Simulation summary

We ran DFT (r2SCAN) on MgAu3In (space group Cm) and found that its bare Drude plasma energy is 6.53 eV, its lowest bare plasma energy over all polarisations is 6.10 eV, its plasmonic quality factor −ε1/ε2 at 633 nm is 0.98, its solar absorptance of an opaque sample is 24 %, its luminous transmittance of a 10 nm thick film is 19 % and its bandwidth of hyperbolic dispersion is 0.00 eV.

When NaAlGe (space group P4/nmm) is calculated with DFT (r2SCAN), the DOS at the Fermi level is 0.10 per eV per atom.

When BiSn5Se6 (space group C2/m) is calculated with r2SCAN+rVV10, the interband ε2 at 3 eV is 17 and the interband ε2 at 5 eV is 3.6.

We ran DFT (r2SCAN) on Ti6NiPd5 (space group C2/m) and found that its net magnetic moment μ is 0.00 μ_B/atom.

When Ti3Ni4Ga (space group P4/mmm) is calculated with DFT (r2SCAN), the E_form is -0.40 eV/atom.

We ran DFT (r2SCAN) on Nb2Ni2Zn (space group P4/mbm) and found that its bare Drude plasma energy is 3.40 eV, its lowest bare plasma energy over all polarisations is 3.29 eV, its energy of the lowest-lying plasmon is 16.33 eV, its solar absorptance of an opaque sample is 41 %, its luminous transmittance of a 10 nm thick film is 15 % and its bandwidth of hyperbolic dispersion is 0.00 eV.

When CsCl-type LiPd (space group Pm-3m) is calculated with DFT (r2SCAN), the distance between the nearest lithium and palladium atoms is 2.56 Å.

We ran DFT (r2SCAN) on LiBa3OsO6 (space group R-3c) and found that its m* of holes parallel to the (001) plane is 20 mₑ and its m*h,∥c is 11 mₑ.

When K2NaP (space group P63/mmc) is calculated with r2SCAN+rVV10, the m* of holes parallel to the (001) plane is 2.5 mₑ and the m*h,∥c is 3.9 mₑ.

We ran r2SCAN+SOC on Cs2RbCoH6 (space group Fm-3m) and found that its valence-band spin-orbit splitting ΔSO is 0.086 eV, its SOC-induced valence-band spin splitting is 0.00 meV, its spin-splitting coefficient αVB is 0.00 eV Å, its spin-splitting energy ΔE (CB) is 0.00 meV and its CB spin-splitting coefficient α is 0.00 eV Å.

When silver metaborate (space group C2/m) is calculated with DFT (r2SCAN), the electron density-of-states effective mass is 0.84 mₑ, the NC (300 K) is 1.9e+19 per cm³, the CB1–CB2 separation is 3.72 eV, the hole mass is 2.3 mₑ, the DOS effective mass m*_DOS (holes) is 3.9 mₑ and the effective DOS Nv (T = 300 K) is 2e+20 per cm³.

When Ga4As3N (space group P-43m) is calculated with DFT (r2SCAN), the interband ε2 at 3 eV is 5.2 and the interband ε2 at 5 eV is 18.